bare Mo(110), reaction FC6H4NH2 → C6H5FN* + H* (by C-H scission), 1.12 nm² cell by RPBE//r2SCAN+rVV10 (remark: not checked against measurements) => reaction energy to the adsorbed products, relative to the separated reactants -1.06 eV
bare ruthenium(0001), reaction Ru(EtCp)(dmpd) → C14H19Ru* + H* (by C-H scission; Ru(EtCp)(dmpd) = (2,4-dimethylpentadienyl)(ethylcyclopentadienyl)ruthenium), 1.01 nm² of surface per supercell by optB88-vdW//r2SCAN+rVV10 (remark: not checked against measurements) => reaction energy from the separated reactants to the adsorbed products, with the surface annealed -1.89 eV